Computed values

We ran binary-encounter-Bethe (BEB) theory on Hartree-Fock orbitals with an ωB97M-V threshold on gaseous Ti(SiH3)(OMe)3 (name: trimethoxo(silyl)titanium) (remark: not checked against measurements; Hartree-Fock's electronic state may differ from DFT's) and found that its total cross section for ionization by electron impact at 70 eV is 20.0 Å², its total cross section for ionization by electron impact at 100 eV is 19.8 Å², its total cross section for ionization by electron impact at 200 eV is 16.1 Å², its total cross section for ionization by electron impact at 500 eV is 9.67 Å² and its total cross section for ionization by electron impact at 1000 eV is 5.91 Å².
When gaseous Si(SiH3)F (name: fluoro(silyl)silicon) is calculated with binary-encounter-Bethe (BEB) theory on Hartree-Fock orbitals with an ωB97M-V threshold (remark: not checked against measurements), the total cross section for ionization by electron impact at 70 eV is 8.58 Å², the total cross section for ionization by electron impact at 100 eV is 8.12 Å², the total cross section for ionization by electron impact at 200 eV is 6.23 Å², the total cross section for ionization by electron impact at 500 eV is 3.59 Å² and the total cross section for ionization by electron impact at 1000 eV is 2.16 Å².
When gaseous TeCl (name: tellurium monochloride) is calculated with binary-encounter-Bethe (BEB) theory on Hartree-Fock orbitals with an ωB97M-V threshold (remark: not checked against measurements), the total cross section for ionization by electron impact at 70 eV is 8.20 Å², the total cross section for ionization by electron impact at 100 eV is 7.57 Å², the total cross section for ionization by electron impact at 200 eV is 5.56 Å², the total cross section for ionization by electron impact at 500 eV is 3.08 Å² and the total cross section for ionization by electron impact at 1000 eV is 1.82 Å².
We ran binary-encounter-Bethe (BEB) theory on Hartree-Fock orbitals with an ωB97M-V threshold on gaseous InMe2(OCH2CF3) (name: dimethyl(2,2,2-trifluoroethoxo)indium) (remark: not checked against measurements) and found that its total cross section for ionization by electron impact at 70 eV is 16.7 Å², its total cross section for ionization by electron impact at 100 eV is 17.2 Å², its total cross section for ionization by electron impact at 200 eV is 14.8 Å², its total cross section for ionization by electron impact at 500 eV is 9.35 Å² and its total cross section for ionization by electron impact at 1000 eV is 5.86 Å².